Relaxed structures from a DFT study of atomic H adsorbed on Si-terminated NbSi2(10-12) precovered with 3.9 SiCl per nm²

They can include metastable forms and reference structures, such as a clean host or a free molecule. Learned potentials proposed many of the starting structures, and made any amorphous part.

A slab (Cl6HNb27Si66), relaxed in rev-vdW-DF2 with the first 45 atoms held:
100
Lattice="14.3393 0 0 -4.658 10.7008 0 0 0 25" pbc="T T F"
Si 10.837 1.617 6
Si 6.56 2.243 6.037
Si -0.275 5.184 6
Si 9.787 5.81 6.037
Si 2.952 8.751 6
Si -1.325 9.377 6.037
Si 13.782 0.504 6.487
Si 2.67 4.071 6.487
Si 5.897 7.638 6.487
Nb 8.364 0.541 6.881
Si 4.105 1.081 6.863
Nb 11.592 4.108 6.881
Si 7.332 4.648 6.863
Nb 0.479 7.674 6.881
Si 10.559 8.215 6.863
Nb 0.284 2.986 7.313
Nb 3.511 6.553 7.313
Nb 6.738 10.12 7.313
Nb 1.702 0.082 7.744
Nb 4.929 3.648 7.744
Nb 8.156 7.215 7.744
Si 9.119 3.031 7.763
Si -1.993 6.598 7.763
Si 1.234 10.165 7.763
Si 12.238 1.901 8.138
Si 1.126 5.468 8.138
Si 4.353 9.035 8.138
Si 6.803 2.023 8.588
Si 2.526 2.649 8.626
Si 10.03 5.59 8.588
Si 5.753 6.216 8.626
Si -1.082 9.157 8.588
Si 8.981 9.783 8.626
Si 9.748 0.911 9.076
Si -1.364 4.478 9.076
Si 1.863 8.045 9.076
Nb 4.331 0.947 9.47
Si 0.071 1.487 9.451
Nb 7.558 4.514 9.47
Si 3.298 5.054 9.451
Nb 10.785 8.081 9.47
Si 6.525 8.621 9.451
Nb 10.589 3.393 9.901
Nb -0.523 6.96 9.901
Nb 2.704 10.526 9.901
Nb 12.007 0.484 10.329
Si 5.086 3.434 10.325
Si 8.314 6.998 10.317
Nb 4.126 7.62 10.331
Si -2.799 10.565 10.319
Nb 0.902 4.065 10.364
Si 8.236 2.282 10.697
Si 11.453 5.848 10.694
Si 0.357 9.417 10.697
Si 2.787 2.424 11.161
Si 12.831 3.031 11.165
Si 6.001 5.997 11.153
Si 1.739 6.663 11.161
Si 9.232 9.563 11.156
Si 4.951 10.18 11.169
Si 5.699 1.296 11.642
Si 8.93 4.856 11.644
Si -2.186 8.419 11.652
Nb 0.331 1.361 12.047
Nb 3.554 4.946 12.048
Nb 6.793 8.515 12.039
Si 10.431 1.913 12.199
Si -0.707 5.491 12.168
Si 2.569 9.055 12.207
Nb 9.746 7.32 12.447
Nb 3.298 0.166 12.452
Nb 6.529 3.76 12.459
Nb 7.957 0.929 12.871
Nb 11.19 4.485 12.871
Nb 0.086 8.045 12.883
Si 12.265 0.356 12.981
Si 1.05 3.777 13.004
Si 4.437 7.522 12.961
Si 7.354 6.205 13.319
Si -3.741 9.762 13.333
Si 4.127 2.659 13.351
Si 1.612 6.017 13.488
Si 12.894 2.693 13.61
Si 8.894 3.281 13.624
Si -2.258 6.861 13.632
Si 5.035 9.861 13.612
Si 1.003 10.428 13.613
Si 2.02 1.818 14.095
Si 5.173 5.462 14.065
Si 8.438 9.027 14.071
H 1.137 7.249 14.446
Si 6.089 1.927 14.536
Si 9.319 5.489 14.532
Si -1.772 9.05 14.544
Cl 1.48 1.758 16.101
Cl 4.7 5.425 16.088
Cl 7.934 8.967 16.087
Cl 6.429 2.211 16.563
Cl 9.655 5.766 16.562
Cl -1.406 9.315 16.57

A slab (Cl6HNb27Si66), relaxed in rev-vdW-DF2 with the first 45 atoms held:
100
Lattice="14.3393 0 0 -4.658 10.7008 0 0 0 25" pbc="T T F"
Si 10.837 1.617 6
Si 6.56 2.243 6.037
Si -0.275 5.184 6
Si 9.787 5.81 6.037
Si 2.952 8.751 6
Si -1.325 9.377 6.037
Si 13.782 0.504 6.487
Si 2.67 4.071 6.487
Si 5.897 7.638 6.487
Nb 8.364 0.541 6.881
Si 4.105 1.081 6.863
Nb 11.592 4.108 6.881
Si 7.332 4.648 6.863
Nb 0.479 7.674 6.881
Si 10.559 8.215 6.863
Nb 0.284 2.986 7.313
Nb 3.511 6.553 7.313
Nb 6.738 10.12 7.313
Nb 1.702 0.082 7.744
Nb 4.929 3.648 7.744
Nb 8.156 7.215 7.744
Si 9.119 3.031 7.763
Si -1.993 6.598 7.763
Si 1.234 10.165 7.763
Si 12.238 1.901 8.138
Si 1.126 5.468 8.138
Si 4.353 9.035 8.138
Si 6.803 2.023 8.588
Si 2.526 2.649 8.626
Si 10.03 5.59 8.588
Si 5.753 6.216 8.626
Si -1.082 9.157 8.588
Si 8.981 9.783 8.626
Si 9.748 0.911 9.076
Si -1.364 4.478 9.076
Si 1.863 8.045 9.076
Nb 4.331 0.947 9.47
Si 0.071 1.487 9.451
Nb 7.558 4.514 9.47
Si 3.298 5.054 9.451
Nb 10.785 8.081 9.47
Si 6.525 8.621 9.451
Nb 10.589 3.393 9.901
Nb -0.523 6.96 9.901
Nb 2.704 10.526 9.901
Nb 12.009 0.484 10.33
Si 5.086 3.437 10.321
Nb 0.896 4.052 10.334
Si 8.317 6.993 10.325
Nb 4.126 7.628 10.337
Si -2.794 10.571 10.323
Si 8.229 2.294 10.693
Si 11.464 5.849 10.694
Si 0.355 9.414 10.695
Si 2.775 2.429 11.155
Si 12.833 3.041 11.172
Si 6.005 6.006 11.16
Si 1.724 6.613 11.174
Si 9.238 9.566 11.154
Si 4.969 10.195 11.165
Si 5.709 1.295 11.632
Si -2.178 8.426 11.64
Si 8.924 4.85 11.65
Nb 3.556 4.945 12.047
Nb 6.801 8.53 12.043
Nb 0.329 1.376 12.061
Si 10.424 1.917 12.191
Si -0.674 5.481 12.203
Si 2.545 9.018 12.217
Nb 3.313 0.189 12.469
Nb 6.524 3.766 12.459
Nb 9.763 7.317 12.451
Nb 7.962 0.9 12.833
Nb 11.182 4.485 12.864
Nb 0.077 8.051 12.868
Si 12.214 0.34 12.974
Si 1.15 3.908 12.969
Si 4.436 7.551 12.962
Si 4.163 2.638 13.299
Si 7.347 6.223 13.338
Si -3.733 9.773 13.316
Si 12.868 2.678 13.609
Si 8.88 3.234 13.64
Si 1.747 6.225 13.611
Si -2.219 6.843 13.615
Si 1.032 10.412 13.607
Si 5.054 9.816 13.762
Si 1.999 1.899 14.067
Si 5.173 5.486 14.069
Si 8.47 9.006 14.064
Si 6.151 1.929 14.514
Si 9.298 5.446 14.526
Si -1.786 9.041 14.533
H 5.375 9.615 15.224
Cl 1.533 1.867 16.089
Cl 4.687 5.423 16.087
Cl 8.124 8.997 16.108
Cl 6.42 2.212 16.551
Cl 9.636 5.713 16.557
Cl -1.468 9.326 16.563

A slab (Cl6HNb27Si66), relaxed in rev-vdW-DF2 with the first 45 atoms held:
100
Lattice="14.3393 0 0 -4.658 10.7008 0 0 0 25" pbc="T T F"
Si 10.837 1.617 6
Si 6.56 2.243 6.037
Si -0.275 5.184 6
Si 9.787 5.81 6.037
Si 2.952 8.751 6
Si -1.325 9.377 6.037
Si 13.782 0.504 6.487
Si 2.67 4.071 6.487
Si 5.897 7.638 6.487
Nb 8.364 0.541 6.881
Si 4.105 1.081 6.863
Nb 11.592 4.108 6.881
Si 7.332 4.648 6.863
Nb 0.479 7.674 6.881
Si 10.559 8.215 6.863
Nb 0.284 2.986 7.313
Nb 3.511 6.553 7.313
Nb 6.738 10.12 7.313
Nb 1.702 0.082 7.744
Nb 4.929 3.648 7.744
Nb 8.156 7.215 7.744
Si 9.119 3.031 7.763
Si -1.993 6.598 7.763
Si 1.234 10.165 7.763
Si 12.238 1.901 8.138
Si 1.126 5.468 8.138
Si 4.353 9.035 8.138
Si 6.803 2.023 8.588
Si 2.526 2.649 8.626
Si 10.03 5.59 8.588
Si 5.753 6.216 8.626
Si -1.082 9.157 8.588
Si 8.981 9.783 8.626
Si 9.748 0.911 9.076
Si -1.364 4.478 9.076
Si 1.863 8.045 9.076
Nb 4.331 0.947 9.47
Si 0.071 1.487 9.451
Nb 7.558 4.514 9.47
Si 3.298 5.054 9.451
Nb 10.785 8.081 9.47
Si 6.525 8.621 9.451
Nb 10.589 3.393 9.901
Nb -0.523 6.96 9.901
Nb 2.704 10.526 9.901
Nb 12.009 0.488 10.337
Si 5.086 3.439 10.324
Nb 0.9 4.057 10.336
Si 8.314 6.999 10.321
Nb 4.122 7.621 10.338
Si -2.796 10.572 10.325
Si 8.244 2.282 10.7
Si 11.465 5.85 10.696
Si 0.35 9.4 10.7
Si 2.783 2.432 11.158
Si 12.835 3.049 11.17
Si 6.008 6.001 11.161
Si 1.725 6.625 11.186
Si 9.233 9.567 11.154
Si 4.952 10.179 11.17
Si 5.719 1.319 11.611
Si 8.931 4.86 11.643
Si -2.168 8.433 11.642
Nb 0.334 1.391 12.042
Nb 3.565 4.946 12.042
Nb 6.796 8.518 12.039
Si 10.439 1.921 12.206
Si -0.67 5.493 12.198
Si 2.553 9.067 12.156
Nb 9.761 7.325 12.447
Nb 3.315 0.186 12.46
Nb 6.529 3.757 12.463
Nb 7.953 0.919 12.868
Nb 11.194 4.494 12.869
Nb 0.091 8.079 12.949
Si 12.268 0.354 12.991
Si 1.159 3.9 12.972
Si 4.398 7.51 12.979
Si 4.142 2.645 13.334
Si 7.368 6.212 13.33
Si -3.778 9.792 13.319
Si 12.896 2.695 13.61
Si 8.889 3.286 13.618
Si 1.763 6.204 13.616
Si -2.232 6.864 13.617
Si 5.052 9.86 13.611
Si 0.995 10.45 13.632
Si 1.982 1.869 14.072
Si 5.2 5.475 14.069
Si 8.42 9.012 14.076
Si 9.333 5.487 14.534
H 0.949 9.047 14.51
Si -1.826 9.096 14.526
Si 6.111 1.929 14.562
Cl 1.49 1.864 16.09
Cl 4.71 5.412 16.088
Cl 7.92 8.942 16.091
Cl 6.448 2.209 16.588
Cl 9.662 5.763 16.564
Cl -1.539 9.344 16.567

A slab (Cl6HNb27Si66), relaxed in rev-vdW-DF2 with the first 45 atoms held:
100
Lattice="14.3393 0 0 -4.658 10.7008 0 0 0 25" pbc="T T F"
Si 10.837 1.617 6
Si 6.56 2.243 6.037
Si -0.275 5.184 6
Si 9.787 5.81 6.037
Si 2.952 8.751 6
Si -1.325 9.377 6.037
Si 13.782 0.504 6.487
Si 2.67 4.071 6.487
Si 5.897 7.638 6.487
Nb 8.364 0.541 6.881
Si 4.105 1.081 6.863
Nb 11.592 4.108 6.881
Si 7.332 4.648 6.863
Nb 0.479 7.674 6.881
Si 10.559 8.215 6.863
Nb 0.284 2.986 7.313
Nb 3.511 6.553 7.313
Nb 6.738 10.12 7.313
Nb 1.702 0.082 7.744
Nb 4.929 3.648 7.744
Nb 8.156 7.215 7.744
Si 9.119 3.031 7.763
Si -1.993 6.598 7.763
Si 1.234 10.165 7.763
Si 12.238 1.901 8.138
Si 1.126 5.468 8.138
Si 4.353 9.035 8.138
Si 6.803 2.023 8.588
Si 2.526 2.649 8.626
Si 10.03 5.59 8.588
Si 5.753 6.216 8.626
Si -1.082 9.157 8.588
Si 8.981 9.783 8.626
Si 9.748 0.911 9.076
Si -1.364 4.478 9.076
Si 1.863 8.045 9.076
Nb 4.331 0.947 9.47
Si 0.071 1.487 9.451
Nb 7.558 4.514 9.47
Si 3.298 5.054 9.451
Nb 10.785 8.081 9.47
Si 6.525 8.621 9.451
Nb 10.589 3.393 9.901
Nb -0.523 6.96 9.901
Nb 2.704 10.526 9.901
Nb 12.007 0.49 10.335
Si 5.107 3.439 10.345
Nb 0.898 4.052 10.337
Si 8.315 6.991 10.324
Nb 4.128 7.617 10.333
Si -2.797 10.569 10.32
Si 8.246 2.276 10.699
Si 11.464 5.852 10.693
Si 0.352 9.414 10.696
Si 2.791 2.44 11.161
Si 12.828 3.041 11.177
Si 6.007 5.979 11.158
Si 1.725 6.612 11.174
Si 9.23 9.576 11.153
Si 4.953 10.18 11.173
Si 5.704 1.292 11.628
Si 8.953 4.86 11.626
Si -2.177 8.434 11.635
Nb 0.344 1.391 12.038
Nb 3.57 4.952 12.046
Nb 6.794 8.515 12.038
Si 10.388 1.955 12.231
Si -0.671 5.487 12.206
Si 2.557 9.04 12.197
Nb 3.297 0.195 12.458
Nb 6.605 3.739 12.513
Nb 9.755 7.343 12.45
Nb 7.938 0.886 12.832
Nb 11.196 4.503 12.87
Nb 0.077 8.046 12.871
Si 12.27 0.387 12.97
Si 1.157 3.914 12.985
Si 4.41 7.469 12.97
Si 4.109 2.67 13.345
Si 7.374 6.215 13.293
Si -3.754 9.783 13.317
Si 12.918 2.712 13.617
Si 1.777 6.242 13.614
Si -2.225 6.859 13.611
Si 4.972 9.787 13.609
Si 1 10.405 13.603
Si 8.961 3.198 13.881
Si 1.968 1.881 14.083
Si 5.201 5.426 14.07
Si 8.421 9.061 14.065
Si 6.062 1.912 14.511
Si 9.371 5.52 14.495
Si -1.781 9.064 14.522
H 9.16 2.608 15.26
Cl 1.435 1.806 16.089
Cl 4.749 5.436 16.097
Cl 7.93 9.025 16.082
Cl 9.583 5.833 16.538
Cl 6.32 2.151 16.554
Cl -1.464 9.34 16.553
